Simulation summary

Rb3AuI2 in I4/mmm, no. 139 by HSE06 -> calculated band gap 3.51 eV
Ca2CdSbBi in Cmc2_1, no. 36 by PET-OMAD-S+D3(BJ) (machine-learned potential) -> E_f -0.79 eV/atom
Sr2Ag in I4/mcm by PET-OMat-S (machine-learned potential) -> volume 38.6 A^3/atom
CdPbSn2Te4 in P2/m, no. 10 by PBEsol -> volume 30.6 A^3/atom
ZrWN in P31m, no. 157 by r2SCAN -> room-temperature resistivity 38.2 μΩ-cm
LaRh2NiB in P4/mmm, no. 123 by r2SCAN -> out-of-plane (c-axis) ρλ product 60.11 10⁻¹⁶ Ω m²
Ba3OS2 in P-3m1, no. 164 by WC -> calculated band gap 1.97 eV
Co4NiPtGa6 in I4/mmm, no. 139 by HSE06 -> DOS near EF (about ±0.4 eV) 0.206 states/eV per atom